{"compound": "OH-terminated α-cristobalite SiO2(101) with 4.9 single Si-OH groups per nm²", "system": "band of the antisymmetric C-H stretch of CH3 bonded to C (4 modes per cell) at the reacting site after the step O-H* + Hf(MeCp)2Me(OMe) → O-Hf(MeCp)2Me* + MeOH, 1.6 nm² cell", "method": "DFT (PBEsol)", "remark": "the product may have lower forms", "mean length of the stretching bonds [Å]": 1.103}